Calculations on the point defect Au_Hg in Ba2Hg (I4/mmm) (1/9 substitution) with N12 yield a substitution energy E_sub of -0.1 eV. Calculations on the point defect Co_Ti in NiAs-type TiS (1/18 substitution) with DFT-PBEsol yield a substitution energy E_sub of 2.9 eV. Calculations on the point defect Mo_Cd in CdCN2 (R-3m) (1/8 substitution) with r²SCAN+D3(BJ) yield a substitution energy E_sub of 1.7 eV. Calculations on the point defect P_S (site 2 of 2) in Ge3S2Se (P21/m) (1/8 substitution) with r²SCAN+rVV10 yield a substitution energy E_sub of 1.1 eV. With DFT-HSE06, we obtain for the point defect Te_At in Fr2LiYAt6 (I4/mmm) (1/18 substitution) (remark: doubtful) a substitution energy E_sub of 2.1 eV. With rVV10, we obtain for Si substituting for Sb (next to 6 Te) in Sb4S3SeTe2 (Cm) (1 in 12) a substitution energy E_sub of 0.7 eV. With DFT-HSE06, we obtain for the point defect Hf_Sc in ScZrTe (P4/nmm) (1/8 substitution) a substitution energy E_sub of 1.1 eV. With BLYP, we obtain for the point defect Ba_Y (site 1 of 2) in Y6PAs5 (C2/m) (1/18 substitution) (remark: doubtful: it includes the strain energy of another functional's geometry) a substitution energy E_sub of 2.1 eV. With PET-OMat-S (machine-learned potential), we obtain for the point defect Ir_Rh (site 2 of 2) in SrRh2P2 (P3221) (1/12 substitution) a substitution energy E_sub of 0.2 eV. Calculations on Sb substituting for N (site 1 of 6) in Sc4InAlN6 (Pmm2) (1 in 24) with optB86b-vdW (remark: doubtful: it includes the strain energy of another functional's geometry) yield a substitution energy E_sub of 7.5 eV. Calculations on the point defect Pb_La in double perovskite MgLa2GeO6 (1/6 substitution) with DFT-PBEsol yield a substitution energy E_sub of 7.3 eV. Calculations on the point defect Te_Se in GaPSe4 (P-42c) (1/32 substitution) with r²SCAN+D3(BJ)-ATM yield a substitution energy E_sub of 0.5 eV. Calculations on the point defect Mg_Ti in alpha-TiCu4 (1/6 substitution) with DFT-HSE06 yield a substitution energy E_sub of -0.3 eV. Calculations on the point defect Sb_Bi in Sr3BiO6 (R-3) (1/4 substitution) with vdW-DF-C09 (remark: doubtful: it includes the strain energy of another functional's geometry) yield a substitution energy E_sub of -2.4 eV. With optPBE-vdW, we obtain for the point defect S_Se in Mg2SeTe (R3m) (1/16 substitution) (remark: doubtful: it includes the strain energy of another functional's geometry) a substitution energy E_sub of -0.4 eV. Calculations on vanadium on the Ti site (14-fold site) in Ti3NbMn4 (Pmmm) (1/12 substitution) with DFT-HSE06 yield a substitution energy E_sub of -0.4 eV. With rVV10, we obtain for Cd substituting for Ga (site 4 of 8) in Ga8Te3Se3S2 (Cm) (1 in 16) a substitution energy E_sub of 0.5 eV. Calculations on Na substituting for Ga in zinc-blende GaSb (F-43m) (1 in 16) with DFT-r2SCAN yield a substitution energy E_sub of 1.6 eV. With DFT-PBEsol, we obtain for the point defect Sb_Cu in chalcopyrite CuGaTe2 (I-42d) (1/8 substitution) (remark: doubtful) a substitution energy E_sub of 2.8 eV. With r²SCAN+D3(BJ)-ATM, we obtain for S substituting for B (site 2 of 4) in B3Si (Imma) (1 in 48) a substitution energy E_sub of 4.5 eV. Calculations on the point defect Pt_Ir in RhIrB2O6 (R-3) (1/4 substitution) with DFT-HSE06 (remark: doubtful: it includes the strain energy of another functional's geometry) yield a substitution energy E_sub of 2.1 eV. With TM, we obtain for Br substituting for S (site 1 of 5) in Pb4Sn2S5Se (Pm) (1 in 20) (remark: doubtful: it includes the strain energy of another functional's geometry) a substitution energy E_sub of 0.1 eV. Calculations on N substituting for B in Mg2Sc2Ir4B (I4/mmm) (1 in 4) with DFT-HSE06 yield a substitution energy E_sub of 1.9 eV. Calculations on In substituting for Ag (site 1 of 2) in AuAg2Sn (I-4m2) (1 in 16) with r²SCAN+SOC (remark: doubtful) yield a substitution energy E_sub of 0.6 eV.